First-principles data

We ran ωB97M-V//PBE0-D3(BJ) on the gas-phase reaction ReCl(CO)5 → ReCl(CO)4 + CO (remark: not checked against measurements) and found that its enthalpy of bond dissociation at 298 K is 120.6 kJ mol⁻¹, its reaction Gibbs free energy at 298 K and 1 bar is 73 kJ mol⁻¹, its reaction Gibbs free energy at 500 K and 1 bar is 40 kJ mol⁻¹ and its reaction Gibbs free energy at 700 K and 1 bar is 7 kJ mol⁻¹.
We ran r2SCAN+rVV10 on a free-standing ZrO₂ slab (parent phase: polar orthorhombic Pca21, orientation: (011), cation layers: 8) (polar axis along c, 2 H₂O adsorbed on each surface per 38 Å² cell) (remark: not checked against measurements; it may have no barrier to the lower form; only metastable) and found that its ⟨dM–O⟩ for μ_3-O at the positive polar surface is 2.12 Å, its mean Bader charge qB of μ_3-O at the surface on the positive side of the polarization is -1.31 e, its average length of the bond from OH to its 1 coordinating metal ion at the positive polar termination is 2.09 Å, its mean q_Bader of OH bound to 1 cation (P+ surface) is -0.71 e, its average bond length of OH coordinated to 2 cations on the positively polarized surface is 2.22 Å and its avg. Bader partial charge of OH (bound to 2 cations, positive polar surface) is -0.72 e.
When the aqueous cleavage of the Hf-O bond of Hf(OH)3-OY(OH)2(H2O) (a cluster model of doped or mixed HfO2) by water (neat H₂O, hydrolytic route, 3 added explicit H₂O) is calculated with B3LYP-D4/C-PCM (remark: this method missed its lab check; the metal has fewer neighbors than in many solids, so may react far more easily than its film; the metal may hold too few waters; ωB97M-V's barriers on metals are below measured ones; forms with a further bridge, which can be much lower, were left out), the Gibbs energy change at 25 °C on going from the structure at the foot of the ωB97M-V barrier to the one at its top is 53.1 kJ mol⁻¹.
We ran r2SCAN with semicore states on a Zn atom (bonded to 4 O at 1.85 to 2.05 Å) in amorphous In-Zn-O with In:Zn = 1:2 (pristine structure from quench run 2) (remark: such values missed their lab check; a learned potential made the glass) and found that its ⁶⁷Zn NQCC (C_Q) is -30.2 MHz.
When a Zn atom (bonded to 4 O; 3.74 Å from the defect) at interstitial H (charge -1; as a hydroxyl; nearest metals Ga at 2.3 Å, Ga at 2.5 Å, Ga at 2.6 Å, Zn at 3.1 Å and Zn at 3.1 Å) in amorphous Ga-Zn-O with Ga:Zn = 1:2 is calculated with LAK on r2SCAN geometries (remark: such values missed their lab check; a learned potential made the glass; metals trap two of the electrons, and in HSE06 such forms are almost never as stable as charge +1), the ⁶⁷Zn NQCC (C_Q) is 14.4 MHz.
We ran harmonic transition-state theory on optB88-vdW//rev-vdW-DF2 on the reaction SiH2OH* → SiH2* + OH* on Mo(110) (remark: the same calculation in rev-vdW-DF2 missed its lab check on barriers) and found that its base-10 logarithm of the forward reaction rate constant in s⁻¹ at 200 °C is 7.8, its base-10 logarithm of the forward reaction rate constant in s⁻¹ at 300 °C is 8.6, its base-10 logarithm of the forward reaction rate constant in s⁻¹ at 400 °C is 9.1 and its 300 °C reverse rate constant per site at unit coverages, log10(k/s⁻¹) is 5.3.
When a 4-atom Mo cluster on monolayer MoS2 (lowest form found, unreacted with the surface) is calculated with HSE06+D3(BJ)//r2SCAN+rVV10 (remark: the same calculation in r2SCAN+rVV10 missed its lab check; rests on an intact structure that is metastable against reacting with the surface), the cluster binding energy per atom vs. separated adatoms on the surface (positive = bound) is 1.46 eV, the cohesive energy per atom of the adsorbed cluster, including its bonding to the surface, vs. free atoms (positive = bound) is 2.93 eV and the energy cost of dividing into two surface-bound clusters with 2 and 2 atoms is 3.03 eV.
When the elementary step MoO₂Cl₂* + * → MoO₂Cl* + Cl* on tetragonal MoSi₂(112) with Si termination is calculated with RPBE//rev-vdW-DF2 (remark: this method puts whole depositions too far uphill; the surface itself rearranges), the ΔrE for separately adsorbed species is -1.35 eV.
When the gas-phase electron-impact dissociative ionization CoI + e⁻ → Co⁺ + I + 2e⁻ is calculated with PBE0-D3(BJ)//ωB97X-D3(BJ) (remark: not checked against measurements; includes a large, rough spin-orbit shift), the thermochemical reaction threshold ΔE(0 K) is 10.40 eV.
We ran r2SCAN+rVV10 on a Ge atom (in F3Ge; bonded to 3 F, and to Cu of the surface) of reacted GeF4 (split into F3Ge (on Cu) and F (on Cu)) on adsorbate-free Cu (111) facet (at a coverage of 1.14/nm²) (remark: other products may be lower) and found that its smallest bond length d(Ge–F) is 1.72 Å, its d_max(Ge–F) is 1.81 Å, its length of the Ge-Cu bond to the substrate is 2.31 Å and its vertical position with respect to the top non-H surface atom prior to adsorption is 2.2 Å.
We ran RPBE-D3//r2SCAN+rVV10 on AlMe2Cl adsorbed on bare bixbyite Y2O3(111) (non-dissociative adsorption, θ = 0.52 nm⁻²) (remark: not checked against measurements; partly dissociated, with a bond stretched by over 18%; counts from the monomer, though the vapour can be largely dimers) and found that its adsorption energy (negative if bound) is -3.10 eV.
When the etch step *HfF5 + HCl(g) → *HfF5-Cl + H (on 1 O) (HCl splitting its H-Cl bond) on amorphous-phase HfO₂, θ(F) = 6.7 nm⁻² (at a site where one Hf atom starts bonded to F at 1.89, F at 2.06, F at 2.09, F at 2.15, F at 2.16, O at 1.96 Å, 1.19 nm² cell) is calculated with ωB97M-V//r2SCAN+rVV10 (remark: not checked against measurements; one patch of a glass that a learned potential made; one site of one small amorphous model; the surface is metastable, as it has a lower form), the activation energy from the adsorbed state is 0.36 eV, the transition-state energy relative to the separated reactants is 0.01 eV, the Eb,rev is 0.38 eV and the overall activation energy, taken as the largest climb from any state to a later one is 0.36 eV.
We ran r2SCAN on the rock-salt TiC(001) / fcc Cu(111) junction (listed from the bottom up, matched at 3:5 surface cells, strained by up to 1.3%, each crystal's close-packed rows turned from the last one's by 14°) (remark: this method missed its lab check; an idealized interface) and found that its adhesion energy of copper on TiC is 1.99 J m⁻².
When CH₃OH* → CH₃* + OH* on Si-terminated NbSi₂(10-12) is calculated with r2SCAN+rVV10//rev-vdW-DF2 (remark: the same calculation in rev-vdW-DF2 missed its lab check; a structure isn't fully relaxed; a lower path, on which other bonds change too, may exist), the activation energy (Ea) relative to the adsorbed reactant state is 0.76 eV and the saddle-point energy with respect to the gaseous reactant is 0.08 eV.
We ran ωB97M-V without VV10//ωB97X-D3(BJ) on gaseous BF(NH3) (name: amminefluoroboron) and found that its dipole moment μ is 2.29 D.
We ran PBEsol on a single Cu adatom on a 1-ML pseudomorphic Ni overlayer on Ru(0001) (remark: the same calculation in r2SCAN+rVV10 missed its lab check on metal adatoms; the added element's arrangement is assumed) and found that its adatom binding energy relative to the free atom (negative = bound) is -3.411 eV.